First-principles data

When triclinic C18H10Cl2O2Se2 in P-1 is calculated with r2SCAN+rVV10 (remark: doubtful), the average electron effective mass is 5.52 mₑ.
We ran r²SCAN on orthorhombic HfGe7N8O4 in Imm2 and found that its average electron effective mass is 0.44 mₑ.
When trigonal SrPbH2O2ClBr in P3m1 (+1.6% uniaxial strain parallel to [11-20]) is calculated with GGA-PBEsol, the average electron effective mass is 0.46 mₑ.
When tetragonal SrMoS4 in I4_1/amd (under biaxial strain of +1.5% in the (001) plane) is calculated with GLLB-SC, the average electron effective mass is 0.74 mₑ.
We ran GGA-PBEsol on monoclinic ordered Ba0.5Ca0.5Cu2O3 in P2_1/m and found that its average electron effective mass is 1.12 mₑ.
We ran PBEsol+D3 on orthorhombic sulphur dioxide (SO2) in Aea2 (pressurized to 0.5 GPa) and found that its average electron effective mass is 1.67 mₑ.
We ran vdW-DF-C09 on monoclinic CuAl2S3I in Cm and found that its average electron effective mass is 0.53 mₑ.
When C10H8N2S2 in P21/c (at 1.5 GPa) is calculated with r2SCAN+D3(BJ) (remark: doubtful: the cell isn't fully relaxed), the average electron effective mass is 1.29 mₑ.
When cubic Pb6SiO8 in F-43m is calculated with SG4, the average electron effective mass is 0.46 mₑ.
When cubic CsPbBr3 in Pm-3m (+1% uniaxial strain along [110]) is calculated with GGA-PBEsol (remark: doubtful: the result may have an error that comes from the set-up or the analysis), the average electron effective mass is 0.20 mₑ.
We ran MS2 on W4S3Se5 in Pm (+0.8% biaxial strain in the (001) plane) and found that its average electron effective mass is 0.47 mₑ.
We ran r2SCAN+D3(BJ)-ATM on C6H5I2N in P212121 (+2% biaxial strain in the (010) plane, other dimensions held) and found that its average electron effective mass is 1.73 mₑ.